Calculated properties

With HSE06 on r2SCAN geometries, we obtain for an O atom (bonded to 3 In at 2.09 to 2.21 Å) in amorphous InGaZnO4 with a low mass density of 5.24 g cm⁻³ (pristine, quenched model 3) (remark: such values missed their lab check; a learned potential made the glass) a quadrupole coupling C_Q of ¹⁷O of 6.14 MHz.